First-principles data

Crystal  Space group  Case  Method  Remark  Substitution energy [eV]
Ag₂Cu  P3m1, no. 156  silver-site cadmium (site 3 of 6), site fraction 1/24  MS-B86bl  doubtful: it includes the strain energy of another functional's geometry  -0.20
SrHfO3  Cmcm  Ru substituting for Sr (4-fold site), 1 in 8  PET-OMat-S (machine-learned potential)  -  8.42
AgCuZnSnTe₄  I4̄, no. 82  zinc-site gallium, site fraction 1/5  r²SCAN  doubtful  0.32
TaWSi₄  C2/m, no. 12  silicon-site bismuth (next to 5 Si, 4 Ta and 1 W), site fraction 1/24  PET-OMAD-S (machine-learned potential)  -  3.33
tetragonal BaTiO₃  -  barium-site strontium, site fraction 1/8  PET-OMAD-S (machine-learned potential)  -  -0.22
tetragonal SrTiO₃  I4/mcm, no. 140  strontium-site lead, site fraction 1/8  PBEsol  -  4.46
Sr₂PdIn₂Sn₄  I4/mmm, no. 139  strontium-site barium, site fraction 1/8  BEEF-vdW  doubtful: it includes the strain energy of another functional's geometry  -0.30
Y₂Cr₂CSi₂  C2/m, no. 12  silicon-site germanium, site fraction 1/8  r²SCAN+rVV10  doubtful: it includes the strain energy of another functional's geometry  0.06
TiNiAl₅  P4/mmm, no. 123  nickel-site zinc, site fraction 1/4  r²SCAN  doubtful  2.59
BaCaRh2Ge2  P4mm  As substituting for Ge (site 2 of 2), 1 in 8  MACE-MPA-0 (machine-learned potential)  doubtful: it relaxed to a cell whose proportions differ from the given one's by over 8%  -0.32
thoreaulite (Ta₂SnO₆)  -  tantalum-site chromium, site fraction 1/8  PBEsol  -  4.71
MoB₃  R3̄m, no. 166  boron-site phosphorus, site fraction 1/24  PBEsol  -  1.81
Tl₃SCl  C2/m, no. 12  thallium-site indium (next to 3 S), site fraction 1/18  r²SCAN+rVV10+SOC  -  -0.16
KNaTl2Br4  P2/m  Pb substituting for Tl (site 1 of 2), 1 in 8  r²SCAN+rVV10  doubtful: it includes the strain energy of another functional's geometry  1.50
D03 Fe₃Ga  -  gallium-site vanadium, site fraction 1/8  PBEsol  doubtful  -0.21
Hf4SnC2Bi  P-6m2  Al substituting for Sn, 1 in 4  PET-OMat-S (machine-learned potential)  -  0.29